Compound, Space group, Case, observed, Functional, Remark, Surface energy [J/m^2]
Cd2ZnSSe2, I-4m2, "(100) surface, 10.5 Å film", -, r2SCAN+D3(BJ), -, 0.54
β-brass (CuZn), Pm-3m, "(110) face, 8.2 Å film", -, PBE+D3(BJ), doubtful: it includes the strain energy of another functional's geometry, 1.80
Rb4HCl3(110) surface, P4/mmm, 9.7 Å film, -, PBE+D3(BJ), doubtful: it includes the strain energy of another functional's geometry, 0.18
InSb, Pa-3, "(001) surface, 4.0 Å film", -, PBE, doubtful: it includes the strain energy of another functional's geometry, 0.19
SC16 gallium arsenide(110) surface, Pa-3, 7.3 Å film, "GaAs (F-43m): surface energy 0.87 J/m² ((110) face, fracture energy, fracture experiments)", WC, doubtful: it includes the strain energy of another functional's geometry, 0.67
ordered Ta0.5Nb0.5N(11-20) surface, P-6m2, 4.4 Å film, -, PET-OMAD-S (machine-learned potential), -, 2.50
TiVCo2Si2, Pmn21, "(100) surface, 7.2 Å film", -, MACE-MPA-0 (machine-learned potential), -, 2.65
silver perrhenate(001) surface, I41/a, 5.8 Å film, -, SevenNet-0+D3(BJ) (machine-learned potential), -, 0.36
In2Al2S5O(100) surface, C2, 18.1 Å film, -, PBE, doubtful: it includes the strain energy of another functional's geometry, 0.44
Au2AgSn(11-20) surface, P-6m2, 4.2 Å film, -, PET-OMat-S (machine-learned potential), -, 0.59
Hg3Zn2Se2Te3, R3m, "(11-20) surface, 4.5 Å film", -, LDA, doubtful: it includes the strain energy of another functional's geometry, 0.34
copper indium oxide(11-20) surface, R3m, 7.0 Å film, -, PET-MAD-S 1.6 (machine-learned potential), -, 0.82
Ru2Ni(11-20) surface, P-3m1, 5.3 Å film, -, MACE-MPA-0 (machine-learned potential), -, 2.51
monoclinic zirconia(001) surface, P21/c, 7.8 Å film, "ZrO2 (monoclinic, P21/c): mean surface energy 2.9 J/m² (surface enthalpy, hydrated surface, averaged over facets, calorimetry on nanoparticles)", LDA, doubtful: it includes the strain energy of another functional's geometry, 1.77
TaVC2, P4/mmm, "(110) surface, 10.8 Å film", -, PBE, doubtful: it includes the strain energy of another functional's geometry, 1.34
Cd3Hg2S3Se2, R3m, "(11-20) surface, 8.6 Å film", -, r2SCAN, -, 0.31